First-principles data

With DFT (r2SCAN), we obtain for LuCuO2 (space group R-3m) (temperature: 300, grain: 20) a lattice thermal conductivity along c at 300 K by the Boltzmann equation in r2SCAN of 22.14 W/(m K).
Calculations on As2 Ge5 Zn1 (space group P4̄m2) with hybrid DFT (HSE06) yield a volume of 23 Å³/atom.
Calculations on Ag2 Al1 As4 In1 K4 (space group C2/m) (temperature: 300) with Boltzmann equation in PET-MAD, on a structure that the potential relaxed and DFT didn't yield a mean lattice thermal conductivity at 300 K by the Boltzmann equation in a learned potential of 0.63 W/(m K), a lattice thermal conductivity in its best direction at 300 K by the Boltzmann equation in a learned potential of 0.87 W/(m K), a lattice thermal conductivity in its worst direction at 300 K by the Boltzmann equation in a learned potential of 0.49 W/(m K), a ratio of the best direction's lattice thermal conductivity to the worst's at 300 K by the Boltzmann equation in a learned potential of 1.76, a mean lattice thermal conductivity with one isotope of each element at 300 K by the Boltzmann equation in a learned potential of 0.63 W/(m K) and a mean width of the phonons, as a share of their frequency, at 300 K by the Boltzmann equation in a learned potential of 6.60 %.
Calculations on K1 Sb1 Sn1 (space group P6₃mc) (temperature: 600, carriers: electrons, doping: 19) with AMSET, without screening, in r2SCAN with spin-orbit coupling yield a mobility of electrons at 600 K by AMSET of 94 cm²/(V s), a Seebeck coefficient with 10¹⁹ electrons per cm³ at 600 K by AMSET of -381 μV/K and a peak power factor with electrons at 600 K by AMSET of 41.4 μW/(cm K²).
With DFT (r2SCAN), we obtain for Be2 Te3 Zn1 (space group Cc) a volume of 24 Å³/atom.
With DFT (r2SCAN), we obtain for Ag6 Al7 O12 (space group P3̄1m) a density of 6.39 g/cm³, an energy above competing phases of 86 meV/atom, a cohesive energy of 5.34 eV/atom and a states at Fermi level of 0.04 per eV per atom.
Calculations on S5 Sb2 (space group P2₁) with DD-RSH-CAM with spin-orbit coupling yield a theoretical excess of the least direct gap over the band gap by DD-RSH-CAM of 0.36 eV.
With DFT (r2SCAN), we obtain for Ge2 N2 Sn1 (space group Cmc2₁) a net moment of 0.0 μB/atom.
Calculations on Ag3 As12 Ge3 K1 Si3 Sn4 (space group R3) (temperature: 300) with Boltzmann equation in PET-MAD, on a structure that the potential relaxed and DFT didn't yield a mean lattice thermal conductivity at 300 K by the Boltzmann equation in a learned potential of 1.66 W/(m K), a mean lattice thermal conductivity with one isotope of each element at 300 K by the Boltzmann equation in a learned potential of 1.67 W/(m K), a mean width of the phonons, as a share of their frequency, at 300 K by the Boltzmann equation in a learned potential of 1.27 %, a share of the lattice thermal conductivity that is tunnelling between modes at 300 K by the Boltzmann equation in a learned potential of 9.10 %, a share of the heat-carrying phonons' scattering that is by four-phonon collisions at 300 K by the Boltzmann equation in a learned potential of 5.7 % and a free path beyond which half of the heat is carried at 300 K by the Boltzmann equation in a learned potential of 54.9 nm.
With DFT (r2SCAN), we obtain for O3 Sn5 Ti1 (space group P2₁) a density of 5.27 g/cm³, an energy above competing phases of 127 meV/atom, a cohesive energy of 4.57 eV/atom and a states at Fermi level of 0.00 per eV per atom.
When O2 V1 (monoclinic M1, P21/c) is measured, the optical gap is 0.6 eV. Calculations on O2 V1 (space group I4̄m2) (double counting: following, bands: r2scan, kelvin: 600, wavelength: 633) with r2SCAN+DMFT at 600 K with no U on the anions yield a paramagnet's gap in DMFT's optics of 0.0 eV, a reflectance at 633 nm by DMFT of 8 %, an absorption coefficient at 633 nm by DMFT of 6.8 per μm, a weight of the conductivity under 0.5 eV by DMFT, as a share of the bands' of 107 %, a solar absorptance of a metal's flat surface by DMFT of 74 % and a daylight transmittance of a 10 nm film by DMFT of 89 %.
Calculations on B1 Nb2 Se1 (space group P6₃/mmc) with r2SCAN, from the optical spectrum yield a plasma energy of the free electrons of 4.55 eV.
Calculations on N1 W7 (space group Amm2) with DFT (r2SCAN) yield a density of 18.61 g/cm³, a cohesive energy of 7.61 eV/atom and a states at Fermi level of 0.463 per eV per atom.
With DFT (r2SCAN), we obtain for Ba2 K3 N1 (space group P3̄m1) a density of 2.24 g/cm³, an energy above competing phases of 58 meV/atom, a cohesive energy of 2.14 eV/atom and a states at Fermi level of 0.59 per eV per atom.
Calculations on Nb3 O13 Sb3 (space group Cm) with hybrid DFT (HSE06) yield an electronic permittivity of 4.22, a lowest optical vibration at Γ of -123 cm⁻¹ and a highest vibration at Γ, with the longitudinal shift of 929 cm⁻¹.
With hybrid DFT (HSE06), we obtain for Cd3 O4 Sr1 (space group Pm3̄m) a net moment of 0.0 μB/atom.
With Boltzmann equation in r2SCAN, we obtain for As2 Ba1 Mn2 (space group I4/mmm) a mean width of the phonons, as a share of their frequency, in r2SCAN at 300 K of 1.2 %.
Calculations on a (011̄2) slab of Ba1 Hg1 Li5 Sb4 Y1 (space group P3m1) with DFT (r2SCAN) yield a surface energy of 0.5 J/m2.
With DFT (r2SCAN), we obtain for the (102) surface of LuHfPt2Sn2 (space group I-42d) a work function of 4.1 eV.
Calculations on H8 Hf3 (space group R3̄m) (spin-orbit: if heavy) with Eliashberg theory (on r2SCAN's linear response, with PBEsol's spin-orbit correction) yield a coherence length without defects in r2SCAN, with any correction for spin-orbit coupling of 456 nm, a spread of the superconducting gap over the Fermi surface in r2SCAN, with any correction for spin-orbit coupling of 105 % and a product of λ and the phonons' mean square energy in r2SCAN, with any correction for spin-orbit coupling of 1683 meV².
With hybrid DFT (HSE06), we obtain for C6 In4 Te5 (space group P3̄m1) a theoretical band gap of 0.0 eV.
With Boltzmann equation in r2SCAN, we obtain for Cu1 Hf1 S3 Tl1 (space group Pnma) a share of the lattice thermal conductivity that is tunnelling between modes at 300 K by the Boltzmann equation in r2SCAN of 18.00 %, a mean width of the phonons, as a share of their frequency, at 300 K by the Boltzmann equation in r2SCAN of 5.40 % and a mean lattice thermal conductivity at 300 K by the Boltzmann equation in r2SCAN of 0.93 W/(m K).
Calculations on Zn4Sn2SeS3Cl8 (space group Pm) with r2SCAN+rVV10 yield a theoretical Kane energy of the transition across the least direct gap of 0.03 eV.
With DFT (r2SCAN), we obtain for Au1 In1 Zr1 (space group F4̄3m) a density of 9.90 g/cm³, an energy above competing phases of -76 meV/atom and a cohesive energy of 4.45 eV/atom.
With r2SCAN with independent particles and HSE06's gap, where absorption reaches 1 per μm, we obtain for schafarzikite-type ZnSb₂O₄ (remark: by direct transitions alone, 0.14 eV above the indirect gap) a photon energy at which absorption reaches 1 per μm of 3.84 eV.
Calculations on Li1 Zn3 (space group P6/mmm) with DFT (r2SCAN) yield a density of 5.29 g/cm³, an energy above competing phases of 137 meV/atom, a cohesive energy of 1.53 eV/atom and a states at Fermi level of 0.26 per eV per atom.
Calculations on Be1 P2 Si1 (space group I4̄2d) with DFT (r2SCAN) yield an electronic permittivity of 8.68, a lowest optical vibration at Γ of 198 cm⁻¹, a highest vibration at Γ, with the longitudinal shift of 617 cm⁻¹ and a mean frequency of the polar vibrations of 469 cm⁻¹.
Calculations on TaBO4 (space group I41/amd) (temperature: 300) with hybrid DFT (HSE06) yield a lattice thermal conductivity in its best direction at 300 K by the Boltzmann equation in HSE06 of 55.72 W/(m K), a mean lattice thermal conductivity with one isotope of each element at 300 K by the Boltzmann equation in HSE06 of 48.59 W/(m K), a share of the heat-carrying phonons' scattering that is by four-phonon collisions at 300 K by the Boltzmann equation in HSE06 of 2.4 %, a free path beyond which half of the heat is carried at 300 K by the Boltzmann equation in HSE06 of 199.9 nm, a lattice thermal conductivity along a at 300 K by the Boltzmann equation in HSE06 of 44.77 W/(m K) and a lattice thermal conductivity along b at 300 K by the Boltzmann equation in HSE06 of 44.77 W/(m K).
With r2SCAN+rVV10, we obtain for Cs3AgZnGaSb3 (space group P-6) a bulk modulus of 28 GPa.
With r2SCAN+U with the gap of HSE06, with independent particles, we obtain for F1 Mo3 O11 V1 (space group P1) a film's extinction coefficient k at 248 nm of 1.51 and a film's refractive index n at 248 nm of 3.01.
In experiments on Ge1 Se2 (phase not stated), the formation enthalpy is -0.32198 eV/atom (298.15 K). Calculations on Ge1 Se2 (space group P2₁/c) with r2SCAN+rVV10 yield an energy of formation of -0.3 eV/atom.
With HSE06, on the structure from r2SCANh, of the electrons alone, at long wavelengths, we obtain for BiInO3 (space group Pna21) a refractive index in HSE06 of 2.256 and a birefringence in HSE06 of 0.094.